[optB88-vdW] hexagonal TiMoAlC (P6₃mc), neutral C-on-Al antisite defect (CAl), cell size N_atoms = 32: near-Fermi-level density of states (DOS, window half-width ≈ 0.4 eV) = 0.481 states/eV per atom
[r2SCAN+rVV10] tetragonal MoRu₃Al₂ (P4/mmm), Zn atom occupying an Al lattice site (ZnAl), site fraction 1/8: near-Fermi-level density of states (DOS, window half-width ≈ 0.4 eV) = 0.630 states/eV per atom
[DFT-PBEsol] tetragonal LaSc₂Ga₂ (I4/mmm), neutral La vacancy (VLa), cell size N_atoms = 25: near-Fermi-level density of states (DOS, window half-width ≈ 0.4 eV) = 1.140 states/eV per atom
[OFR2] monoclinic HfTi₄NbN₆ (Pm), Zr atom occupying a Ti lattice site (ZrTi) (site 4 of 4), site fraction 1/8: near-Fermi-level density of states (DOS, window half-width ≈ 0.4 eV) = 0.398 states/eV per atom
[BEEF-vdW] orthorhombic Ag₆Cu₅Al (Amm2): near-Fermi-level density of states (DOS, window half-width ≈ 0.4 eV) = 0.308 states/eV per atom
[DFT-HSE06] TmPtSb (F-43m), Zr substituting for Tm, 1 in 8 (remark: doubtful: the cells may be in different spin or electronic states, so their differences needn't come from the stated change): near-Fermi-level density of states (DOS, window half-width ≈ 0.4 eV) = 0.283 states/eV per atom, electron spin polarization in an energy window around E_F = -87.71 %, total spin magnetic moment of the cell = 13 μ_B, largest local spin magnetic moment μ_spin = 2.007 μ_B
[DFT-r2SCAN] monoclinic Sc₄AsSb₂Bi (P2/m), neutral Bi-on-Sc antisite defect (BiSc) (next to 1 As, 2 Bi and 3 Sb), cell size N_atoms = 32: near-Fermi-level density of states (DOS, window half-width ≈ 0.4 eV) = 0.172 states/eV per atom
[DFT-HSE06] trigonal Ti₆Bi₂As (P31m), neutral Bi vacancy (VBi), cell size N_atoms = 27: near-Fermi-level density of states (DOS, window half-width ≈ 0.4 eV) = 0.595 states/eV per atom
[vdW-DF2] rhombohedral Pt₂NiCuAl₂ (R3m): near-Fermi-level density of states (DOS, window half-width ≈ 0.4 eV) = 0.528 states/eV per atom
[DFT-PBEsol] tetragonal MgLa₂Cu₃Zn₄ (P4̄m2): near-Fermi-level density of states (DOS, window half-width ≈ 0.4 eV) = 0.694 states/eV per atom
[DFT-r2SCAN] AlB2-type YB₂, Ca atom occupying an Y lattice site (CaY), site fraction 1/8: near-Fermi-level density of states (DOS, window half-width ≈ 0.4 eV) = 0.292 states/eV per atom
[DFT (LDA)] hexagonal CuTiGe (P6₃mc), neutral Cu-on-Ge antisite defect (CuGe), cell size N_atoms = 36: near-Fermi-level density of states (DOS, window half-width ≈ 0.4 eV) = 0.549 states/eV per atom
[AM05] tetragonal Ta₃Au (P4/mmm): near-Fermi-level density of states (DOS, window half-width ≈ 0.4 eV) = 0.893 states/eV per atom
[DFT-r2SCAN] Pd15AuSn4 (P4/mmm), neutral Pd vacancy (site 1 of 6), 40-atom cell: near-Fermi-level density of states (DOS, window half-width ≈ 0.4 eV) = 0.519 states/eV per atom
[r2SCAN+SOC] cubic Ba₃BiO (Pm3̄m), Ge atom occupying a Bi lattice site (GeBi), site fraction 1/8 (remark: doubtful): near-Fermi-level density of states (DOS, window half-width ≈ 0.4 eV) = 0.564 states/eV per atom
[DFT-HSE06] monoclinic Ta₆WC₇ (C2/m), neutral W-on-Ta antisite defect (WTa) (site 1 of 3), cell size N_atoms = 56: near-Fermi-level density of states (DOS, window half-width ≈ 0.4 eV) = 0.276 states/eV per atom